First-principles data

vdW-DF3-opt1 run on Ti3Ni4Ge4 (Immm), +1% biaxial strain in the (001) plane, other dimensions held finished: near-Fermi-level density of states (DOS, window half-width ≈ 0.4 eV) = 0.620 states/eV per atom, ΔE vs. the undeformed cell = 2.892 meV/atom, ⟨σ∥⟩ (tension positive) = 3.742 GPa
r2SCAN run on HfC12 (#225) finished: near-Fermi-level density of states (DOS, window half-width ≈ 0.4 eV) = 0.366 states/eV per atom
AM05 run on Ca7Bi3O2 (#139), +2.4% (001) biaxial strain finished: near-Fermi-level density of states (DOS, window half-width ≈ 0.4 eV) = 0.484 states/eV per atom
OFR2 run on TaNbW2Ru4Co8 (I4mm) finished: near-Fermi-level density of states (DOS, window half-width ≈ 0.4 eV) = 0.875 states/eV per atom
optB86b-vdW run on CrTe (I-4m2) (remark: not the ground state) finished: near-Fermi-level density of states (DOS, window half-width ≈ 0.4 eV) = 0.452 states/eV per atom, largest local magnetic moment (spin contribution) = 3.530 Bohr magnetons; vs experiment: CrTe (NiAs type, P63/mmc): ordered moment = 2.45 μB (for Cr)
PBEsol run on Cd3Zn3SeTe5 (#10) finished: near-Fermi-level density of states (DOS, window half-width ≈ 0.4 eV) = 0.376 states/eV per atom
r2SCAN run on ordered Zr0.75Ti0.25Pd3 (#164) finished: near-Fermi-level density of states (DOS, window half-width ≈ 0.4 eV) = 0.256 states/eV per atom
TM run on Hf2MoSnTe6S2 (#10) finished: near-Fermi-level density of states (DOS, window half-width ≈ 0.4 eV) = 0.415 states/eV per atom, spin polarization around the Fermi energy = 21.91 %, largest local magnetic moment (spin contribution) = 1.742 Bohr magnetons
r2SCAN+rVV10 run on Ti4CoAg8Al3 (#123), 8 GPa finished: near-Fermi-level density of states (DOS, window half-width ≈ 0.4 eV) = 0.518 states/eV per atom, spin polarization around the Fermi energy = 7.05 %, largest local magnetic moment (spin contribution) = 1.942 Bohr magnetons
MS2 run on GeSn8C3 (#156) finished: near-Fermi-level density of states (DOS, window half-width ≈ 0.4 eV) = 0.406 states/eV per atom
r2SCAN run on Ni4Cu5Sn3 (P3m1), +0.5% biaxial strain in the (11-20) plane finished: near-Fermi-level density of states (DOS, window half-width ≈ 0.4 eV) = 0.453 states/eV per atom, ΔE vs. the undeformed cell = 0.477 meV/atom, ⟨σ∥⟩ (tension positive) = 1.151 GPa
r2SCAN run on RhCo2Ir9 (P4/mmm) finished: near-Fermi-level density of states (DOS, window half-width ≈ 0.4 eV) = 1.252 states/eV per atom
r2SCAN run on TiAlO3 (#62), +3% (001) biaxial strain finished: near-Fermi-level density of states (DOS, window half-width ≈ 0.4 eV) = 0.238 states/eV per atom, spin polarization around the Fermi energy = 99.90 %, largest local magnetic moment (spin contribution) = 0.928 Bohr magnetons, ΔE vs. the undeformed cell = 23.68 meV/atom, ⟨σ∥⟩ (tension positive) = 13.70 GPa
r2SCAN run on CdGd3O (#166), uniaxial strain ε = -3% along [0001] finished: near-Fermi-level density of states (DOS, window half-width ≈ 0.4 eV) = 0.638 states/eV per atom, largest local magnetic moment (spin contribution) = 7.094 Bohr magnetons, ΔE vs. the undeformed cell = 7.355 meV/atom, σ_uniaxial (tensile > 0) = -3.535 GPa
HSE06 run on Ge3Sb2Se3Te3 (#160) finished: near-Fermi-level density of states (DOS, window half-width ≈ 0.4 eV) = 0.156 states/eV per atom
optPBE-vdW run on Pt5Si2 (#15) finished: near-Fermi-level density of states (DOS, window half-width ≈ 0.4 eV) = 0.388 states/eV per atom
BLYP run on TaRuCu3Pt (#9) finished: near-Fermi-level density of states (DOS, window half-width ≈ 0.4 eV) = 0.712 states/eV per atom
r2SCAN+D3(BJ) run on HfVSe4 (#11), spin polarization neglected finished: near-Fermi-level density of states (DOS, window half-width ≈ 0.4 eV) = 0.532 states/eV per atom
HSE06+D3(BJ) run on TaMo3S7Se (#8) finished: near-Fermi-level density of states (DOS, window half-width ≈ 0.4 eV) = 0.191 states/eV per atom
r2SCAN run on CoPd3Pt3 (#160), ↑↓↑↓ spin stacking of (0001) planes finished: near-Fermi-level density of states (DOS, window half-width ≈ 0.4 eV) = 1.226 states/eV per atom, largest local magnetic moment (spin contribution) = 2.191 Bohr magnetons
LDA run on CrAu3 (Pm-3m), spins up-up-down finished: near-Fermi-level density of states (DOS, window half-width ≈ 0.4 eV) = 0.485 states/eV per atom, spin polarization around the Fermi energy = 1.31 %, largest local magnetic moment (spin contribution) = 3.582 Bohr magnetons, E − E(FM start) = 21.56 meV per Cr atom
optB86b-vdW run on BaLuP2O8 (#164), -1% (0001) biaxial strain finished: near-Fermi-level density of states (DOS, window half-width ≈ 0.4 eV) = 0.768 states/eV per atom
r2SCAN run on HfTi2PdNi3P4 (#6), 2 GPa finished: near-Fermi-level density of states (DOS, window half-width ≈ 0.4 eV) = 0.333 states/eV per atom
PBEsol run on La4BiAs2Te (#65) finished: near-Fermi-level density of states (DOS, window half-width ≈ 0.4 eV) = 0.318 states/eV per atom, configurational energy (P2/m ordering taken as zero) = 64.35 meV/atom